formula, space group, system, theory, result
ZrSe2, -, 2D sheet, PBE0@PBE, ionization energy 6.27 eV
monoclinic PbSi5Ge6, "Cm, no. 8", -, r2SCAN, ΔHf 0.10 eV atom⁻¹